Computed values

V migration by the interstitial mechanism in ZrSi2 (space group Cmcm) (axes c < a < b) was studied in optB86b-vdW on r2SCAN geometries, where its transition-state vanadium magnetic moment equals 0 μB.
A vanadium atom occupying a Ti lattice site in cubic TiN (space group Fm-3m) was studied in PBEsol on r2SCAN geometries, where its local magnetic moment on V equals 0 μB.